{"compound": "bare bixbyite Y2O3(111)", "system": "etch step Cl2(g) → Cl (on 1 O) + Cl (on 3 Y) (Cl2 breaking its Cl-Cl bond), 1.94 nm² cell", "method": "HSE06-D3(BJ)//r²SCAN+rVV10", "calculated thin-slab bandgap (before the etch step, surface states included) [eV]": 4.36, "slab valence band maximum (VBM) including surface states, relative to vacuum, before reaction [eV]": -6.38, "E_LUMO (slab, before reaction, vs. vacuum) [eV]": -2.01, "calculated HOMO–LUMO gap of the thin slab with the reaction products adsorbed, including surface states [eV]": 3.56}
{"compound": "aqueous Si-O scission with H2F3⁻ as the etching species (Si(OSiH3)2F-OSiH3 cluster for SiO2)", "system": "3 further explicit waters, etchant at 1 mol/L, associative path", "method": "PBE0-D3(BJ)/SMD//B3LYP-D4", "remark": "this method missed its lab check", "ΔG‡ at 25 °C (maximum rise in G from the reactants or any prior minimum) [kJ/mol]": 54.4, "common logarithm of the transition-state theory (TST) rate per bond per second in 1 molar etchant at 25 °C": 3.3}
{"compound": "low-density amorphous InGaZnO4 (5.24 g/cm³)", "system": "Zn atom (bonded to 4 O; 3.96 Å from the defect) at an O vacancy holding one H (charge +1; as H on metal; the missing O was bonded to 2 In and 1 Ga; nearest metals In at 2.0 Å, Ga at 2.0 Å, In at 2.1 Å, Ga at 3.0 Å and In at 3.5 Å)", "method": "r2SCAN meta-GGA", "remark": "such values missed their lab check; a learned potential made the glass", "⁶⁷Zn quadrupole coupling C_Q (eQV_zz/h) [MHz]": 29.2, "quadrupolar asymmetry parameter ηQ": 0.74}
{"compound": "interstitial H in amorphous In-Ga-Zn-O with an In:Ga:Zn atomic ratio of 5:1:3", "system": "charge -1, with H bonded to Zn at 1.73 Å, Zn at 1.94 Å, In at 2.27 Å, and 2.54 Å from the nearest O", "method": "r2SCAN meta-GGA", "remark": "a learned potential made the glass; this method's wavenumbers just missed their lab check", "highest harmonic wavenumber of H [cm⁻¹]": 1358, "Bader charge of H [e]": -0.50}
{"compound": "tetragonal lead titanate", "space_group": "P4mm, tetragonal", "system": "Al at the Pb position, with the pure elements as reservoirs", "method": "r²SCAN with HSE06 band edges", "remark": "not checked against measurements", "defect formation energy with EF halfway between the VBM and CBM [eV]": -2.60, "stable charge state q at midgap EF [e]": 1}
{"compound": "monoclinic hafnium oxide", "space_group": "P2_1/c, monoclinic", "system": "N at the O position complexed with an O vacancy, charge 0, spin 1/2, on the O site with 4 Hf at a mean 2.20 Å and the O site with 3 Hf at a mean 2.08 Å, about C1 symmetry, nucleus: O with 4 Hf at 2.15 to 2.28 Å, 6.05 Å from the atom with the most spin", "method": "r²SCAN on HSE06 geometries", "remark": "in a test radical the isotropic part was over 25% off the all-electron value", "¹⁷O isotropic hyperfine coupling constant [MHz]": -10.3, "uniaxial hyperfine constant b of the oxygen-17 nucleus (A∥ = a + 2b) [MHz]": -1.14}
{"compound": "magnesium oxide (MgO)", "space_group": "Fm-3m, cubic", "system": "C at the Mg position, charge -2, 2 unpaired electrons, C relaxed off the site, like an interstitial beside a vacancy, no free-carrier scattering, 1e20 defects/cm³", "method": "PBEsol (partly with r²SCAN force constants) + T-matrix and Boltzmann transport", "remark": "the same calculation in r2SCAN missed its lab check on dopants that give free carriers; the defect's scattering is probably a little low; leaves out scattering by the defect's spin or reorientation", "phonon thermal conductivity at 300 K with mean free paths limited to 20 nm by boundary scattering [W/m·K]": 14.0, "phonon thermal conductivity at 300 K with mean free paths limited to 100 nm by boundary scattering [W/m·K]": 19.8, "phonon thermal conductivity at 300 K with mean free paths limited to 1000 nm by boundary scattering [W/m·K]": 24.8}
{"compound": "In-Ga-Zn oxide (amorphous, 2:1:2 metal atomic ratio)", "system": "O atom (bonded to 3 In; 3.73 Å from the defect) at interstitial H (charge -1; as a hydroxyl; nearest metals In at 2.6 Å, In at 2.6 Å, Zn at 2.7 Å, Zn at 2.8 Å and Zn at 3.0 Å)", "method": "HSE06 on r²SCAN geometries", "remark": "such values missed their lab check; a learned potential made the glass; it may ionize in a larger cell; metals trap two of the electrons, and in HSE06 such forms are almost never as stable as charge +1; includes a lasting rearrangement of the glass", "¹⁷O C_Q [MHz]": 6.39}
{"compound": "Si nitride Si-N bond cleavage by F⁻ (Si(NH2)F2-N(SiH3)2 cluster, water as solvent)", "system": "3 further explicit waters, etchant at 1 mol/L, associative path", "method": "PBE0-D3(BJ)/SMD//B3LYP-D4", "remark": "this method missed its lab check", "Gibbs energy change ΔG for forming the prereaction complex from the separated reactants at 25 °C [kJ/mol]": 27.1, "activation free energy from the separated reactants to the first transition state (Si–F bond formation) at 25 °C [kJ/mol]": 44.6, "Gibbs free energy of the first intermediate (adduct) relative to the separated reactants at 25 °C [kJ/mol]": -8.4, "relative free energy ΔG of transition state 2 (Si–O bond making accompanied by 2 H transfers) at 25 °C with the separated reactants taken as zero [kJ/mol]": 50.1, "ΔG(separated reactants → adduct Int2) at 25 °C [kJ/mol]": -28.8, "Int3 adduct free energy vs. free reactants (25 °C) [kJ/mol]": 30.3}
{"compound": "added hydrogen atom in amorphous Ta50N32O18", "system": "mean over cells, at the most stable site", "method": "r2SCAN meta-GGA", "remark": "a learned potential made the glass", "distance from H to the nearest host atom [Å]": 1.96, "coordination number of H": 2.7}
{"compound": "gaseous RhS2", "system": "name: rhodium disulfide", "method": "ωB97M-V without VV10//ωB97X-D3(BJ)", "remark": "not checked against measurements; a ground state's spin is unsure; a species has a lower, rearranged form", "isotropic static electronic polarizability [Å3]": 13.2}
{"compound": "(0001) face of wurtzite-structure ZnO after hydroxylation, carrying 5.6 OH bridges per nm²", "system": "surface Zn atom (bonded to 3 O, and to S of the adsorbate; 1.1 Å below the adsorbate-free surface's top heavy atom) beside reacted H2S (split into SH (on Zn) and H (on O)), coverage 0.92 per nm²", "method": "r²SCAN+rVV10", "remark": "the slab has an unscreened polarization field; other products may be lower", "Zn-O bond length (min) [Å]": 2.00, "longest Zn–O bond [Å]": 2.02, "substrate–adsorbate bond distance d(Zn–S) [Å]": 2.30}
{"compound": "dissociative ionization of gaseous CH2F2 into CHF2 + H⁺ + 2 e⁻ by electron impact", "method": "B2GP-PLYP-D3(BJ)//ωB97X-D3(BJ)", "remark": "this method's mean absolute error is over its lab check's limit", "thermochemical threshold at 0 K [eV]": 17.79}
{"compound": "alpha-quartz SiO2", "space_group": "P3221", "system": "Be on Si's site, net spin 1 μB at charge -1 and 0 μB at charge -2", "method": "HISS", "remark": "this method missed its lab check", "double acceptor level (−1/−2) above Ev [eV]": 4.01, "double acceptor level (−1/−2) below Ec [eV]": 4.97}
{"compound": "Bernal-stacked bilayer BN in the parallel Ab Bc configuration", "system": "under a vertical pressure of 1 GPa, sites lettered from the bottom, anions in capitals", "method": "r²SCAN+rVV10", "remark": "not checked against measurements", "valence-band maximum (VBM) at K vs. vacuum above the slab [eV]": -5.959, "fraction of the VBM state localized on layer 1 from the bottom [%]": 100, "fraction of the VBM state localized on layer 2 from the bottom [%]": 0.00, "CBM at M vs. vacuum (top surface) [eV]": -0.884, "CBM weight on layer 1 from the bottom [%]": 37, "CBM weight on layer 2 from the bottom [%]": 63}
{"compound": "CH3CC adsorbed on Al/Ni-terminated NiAl(110)", "method": "r²SCAN+rVV10//rev-vdW-DF2", "remark": "the same calculation in rev-vdW-DF2 missed its lab check", "formation energy w.r.t. CH4(g) + H2(g) [eV]": 3.80}